Relaxed structures from a DFT study of interstitial Cl at the 1/2⟨110⟩ 60° dislocation in Pt (Fm-3m)

They can include metastable forms and reference structures, such as a clean host or a free molecule. Learned potentials proposed many of the starting structures, and made any amorphous part.

The defect in the perfect supercell (ClPt243), relaxed in PBEsol with the first 33 atoms held:
244
Lattice="21.6026 0 1.3858 12.0015 20.3671 1.3858 0 0 8.3149" pbc="T T T"
Pt 7.201 0 1.386
Pt 4.001 2.263 1.386
Pt 8.801 2.263 1.386
Pt 16.802 6.789 1.386
Pt 6.401 2.263 2.772
Pt 3.2 4.526 2.772
Pt 12.802 4.526 2.772
Pt 22.403 4.526 2.772
Pt 19.202 6.789 2.772
Pt 7.201 0 4.157
Pt 4.001 2.263 4.157
Pt 8.801 2.263 4.157
Pt 16.802 6.789 4.157
Pt 21.603 6.789 4.157
Pt 18.402 9.052 4.157
Pt 6.401 2.263 5.543
Pt 3.2 4.526 5.543
Pt 12.802 4.526 5.543
Pt 22.403 4.526 5.543
Pt 19.202 6.789 5.543
Pt 7.201 0 6.929
Pt 4.001 2.263 6.929
Pt 8.801 2.263 6.929
Pt 16.802 6.789 6.929
Pt 21.603 6.789 6.929
Pt 18.402 9.052 6.929
Pt 6.401 2.263 8.315
Pt 3.2 4.526 8.315
Pt 12.802 4.526 8.315
Pt 22.403 4.526 8.315
Pt 19.202 6.789 8.315
Pt 21.603 6.789 9.701
Pt 18.402 9.052 9.701
Pt 0.025 0.038 0.003
Pt 2.419 0.011 1.387
Pt 11.994 0.008 1.384
Pt 16.799 0.043 1.391
Pt 13.596 2.278 1.384
Pt 18.403 2.289 1.385
Pt 5.598 4.515 1.385
Pt 10.403 4.515 1.386
Pt 15.201 4.537 1.386
Pt 7.2 6.763 1.385
Pt 12.007 6.774 1.386
Pt 8.805 9.01 1.392
Pt 13.61 9.045 1.388
Pt 10.442 11.233 1.355
Pt 15.212 11.312 1.388
Pt 12.091 13.57 1.355
Pt 13.64 15.854 1.394
Pt 28.65 13.364 2.624
Pt 30.554 16.059 2.624
Pt 25.515 15.852 2.734
Pt 27.162 18.189 2.733
Pt 0.024 0.036 2.77
Pt 4.81 0.005 2.772
Pt 9.597 0.002 2.771
Pt 14.388 0.036 2.771
Pt 19.202 0.042 2.772
Pt 1.606 2.273 2.772
Pt 11.2 2.261 2.771
Pt 15.998 2.289 2.771
Pt 20.804 2.285 2.772
Pt 8.001 4.514 2.772
Pt 17.603 4.538 2.772
Pt 4.799 6.767 2.771
Pt 9.605 6.763 2.772
Pt 14.403 6.791 2.772
Pt 23.997 6.778 2.771
Pt 6.402 9.01 2.771
Pt 11.216 9.015 2.773
Pt 20.793 9.046 2.771
Pt 25.578 9.015 2.773
Pt 16.006 9.05 2.773
Pt 27.131 11.212 2.763
Pt 8.007 11.281 2.772
Pt 12.818 11.303 2.775
Pt 17.601 11.313 2.773
Pt 22.381 11.304 2.771
Pt 9.851 13.397 2.783
Pt 14.438 13.578 2.774
Pt 19.197 13.576 2.772
Pt 23.966 13.566 2.776
Pt 11.232 15.848 2.774
Pt 16.023 15.848 2.774
Pt 20.792 15.841 2.771
Pt 12.839 18.119 2.773
Pt 17.612 18.109 2.773
Pt 22.394 18.108 2.77
Pt 32.075 18.208 2.764
Pt 2.413 0.01 4.16
Pt 11.993 0.007 4.156
Pt 16.798 0.043 4.152
Pt 13.596 2.278 4.158
Pt 18.403 2.289 4.158
Pt 5.599 4.516 4.158
Pt 10.403 4.514 4.157
Pt 15.201 4.537 4.157
Pt 20.005 4.537 4.158
Pt 7.201 6.763 4.158
Pt 12.007 6.774 4.16
Pt 8.805 9.009 4.153
Pt 13.61 9.044 4.16
Pt 23.184 9.041 4.157
Pt 10.445 11.228 4.198
Pt 15.211 11.311 4.16
Pt 19.993 11.31 4.157
Pt 24.765 11.299 4.156
Pt 12.093 13.566 4.197
Pt 16.814 13.579 4.159
Pt 21.582 13.572 4.156
Pt 26.372 13.571 4.155
Cl 29.605 14.708 4.151
Pt 18.408 15.844 4.158
Pt 23.168 15.842 4.156
Pt 13.638 15.852 4.153
Pt 27.756 16.021 4.155
Pt 15.223 18.115 4.159
Pt 20.004 18.107 4.157
Pt 24.787 18.116 4.155
Pt 29.598 18.14 4.157
Pt 0.008 0.012 5.544
Pt 4.809 0.006 5.543
Pt 9.595 0.004 5.541
Pt 14.387 0.032 5.548
Pt 19.206 0.04 5.549
Pt 1.604 2.268 5.543
Pt 11.198 2.263 5.542
Pt 15.998 2.289 5.542
Pt 20.806 2.278 5.545
Pt 8.001 4.514 5.544
Pt 17.603 4.538 5.544
Pt 4.797 6.773 5.544
Pt 9.605 6.763 5.543
Pt 14.405 6.788 5.543
Pt 23.997 6.78 5.543
Pt 6.399 9.012 5.548
Pt 16.008 9.048 5.543
Pt 20.794 9.046 5.544
Pt 25.58 9.016 5.54
Pt 27.134 11.214 5.549
Pt 17.603 11.312 5.543
Pt 22.38 11.304 5.543
Pt 9.603 13.576 5.529
Pt 19.197 13.575 5.543
Pt 23.964 13.566 5.536
Pt 16.024 15.848 5.543
Pt 20.79 15.841 5.543
Pt 12.836 18.122 5.55
Pt 17.612 18.109 5.544
Pt 22.393 18.107 5.542
Pt 11.217 9.018 5.553
Pt 8.026 11.225 5.57
Pt 12.83 11.296 5.556
Pt 14.435 13.577 5.553
Pt 11.291 15.849 5.571
Pt 25.513 15.85 5.575
Pt 27.162 18.187 5.575
Pt 32.074 18.204 5.55
Pt 28.657 13.368 5.693
Pt 30.551 16.05 5.692
Pt 2.413 0.011 6.928
Pt 11.987 0.012 6.928
Pt 16.779 0.049 6.928
Pt 13.597 2.276 6.928
Pt 18.402 2.288 6.929
Pt 5.598 4.517 6.929
Pt 10.404 4.516 6.929
Pt 15.2 4.537 6.929
Pt 20.006 4.535 6.929
Pt 7.201 6.765 6.929
Pt 12.007 6.776 6.931
Pt 8.825 9.004 6.93
Pt 13.616 9.04 6.932
Pt 23.19 9.042 6.93
Pt 10.425 11.308 6.934
Pt 15.218 11.308 6.932
Pt 19.993 11.309 6.929
Pt 24.768 11.297 6.933
Pt 12.015 13.559 6.934
Pt 16.814 13.578 6.931
Pt 21.581 13.571 6.928
Pt 13.652 15.836 6.931
Pt 18.408 15.843 6.93
Pt 23.169 15.842 6.934
Pt 28.005 15.842 6.906
Pt 15.224 18.113 6.93
Pt 20.002 18.107 6.929
Pt 24.776 18.122 6.934
Pt 26.313 13.568 6.952
Pt 29.581 18.194 6.953
Pt 4.81 0.006 8.314
Pt 9.595 0.004 8.316
Pt 14.387 0.033 8.306
Pt 19.206 0.041 8.309
Pt 1.607 2.273 8.315
Pt 11.198 2.264 8.315
Pt 15.998 2.289 8.315
Pt 20.807 2.279 8.314
Pt 8.001 4.514 8.314
Pt 17.603 4.538 8.314
Pt 4.797 6.774 8.313
Pt 9.605 6.763 8.316
Pt 14.405 6.789 8.317
Pt 24 6.784 8.315
Pt 6.398 9.011 8.309
Pt 11.215 9.021 8.311
Pt 16.008 9.048 8.318
Pt 20.794 9.046 8.315
Pt 25.596 9.04 8.313
Pt 8.024 11.224 8.29
Pt 12.829 11.297 8.312
Pt 17.603 11.312 8.316
Pt 22.381 11.306 8.314
Pt 27.191 11.296 8.313
Pt 9.598 13.578 8.344
Pt 14.435 13.578 8.311
Pt 19.197 13.576 8.315
Pt 23.952 13.583 8.312
Pt 28.793 13.563 8.315
Pt 16.024 15.848 8.317
Pt 20.792 15.841 8.315
Pt 11.292 15.851 8.292
Pt 25.59 15.86 8.312
Pt 30.414 15.855 8.316
Pt 12.838 18.123 8.311
Pt 17.612 18.11 8.315
Pt 22.388 18.111 8.313
Pt 27.181 18.111 8.312
Pt 32.017 18.123 8.315
Pt 20.004 4.537 9.7
Pt 23.19 9.041 9.698
Pt 19.992 11.31 9.701
Pt 24.767 11.297 9.694
Pt 16.815 13.578 9.702
Pt 21.581 13.572 9.701
Pt 26.311 13.569 9.671
Pt 18.407 15.844 9.702
Pt 23.171 15.842 9.693
Pt 28.004 15.842 9.72
Pt 15.225 18.115 9.701
Pt 20.002 18.107 9.701
Pt 24.776 18.123 9.691
Pt 29.58 18.195 9.672
